First-principles data

Zn₃CdHg₂S₆ [P1] / PBEsol / CBM effective mass: 0.11 m₀
orthorhombic CaTiO₃ [Pnma], P dopant on an O site (5-fold site), 1 in 24 / HLE16 / net spin magnetization integrated over the cell: 0.999 Bohr magnetons / highest spin moment of any atom: 0.437 Bohr magnetons
RuPtNi2 [P4/mmm], (110) surface, 11.2 Å film / HSE06 / density of electronic states g(E) within roughly 0.2 eV on either side of the Fermi level: 0.644 states/eV per atom
Mg9Si5 [P63/m], Ni substituting for Si (site 2 of 3), 1 in 10 / r²SCAN / density of electronic states g(E) within roughly 0.4 eV on either side of the Fermi level: 0.220 states/eV per atom
Pd5PtB4 [C2] / PET-OMAD-S (machine-learned potential) / E_form: -0.2 eV per atom
ScZrZn2 [P4/mmm], (110) surface, 4.6 Å film / r²SCAN / surface formation energy: 1.6 J m-2
Sb₂SSeTe [P2₁/m] / r²SCAN+D3(BJ) / E_form: -0.2 eV per atom
BaScV₂O₈ [P3̄m1], neutral O vacancy (1-fold site), 36-atom cell / r²SCAN / average nearest-neighbor outward relaxation at the defect site: -0.178 Å / maximum change in position of a host atom: 2.393 Å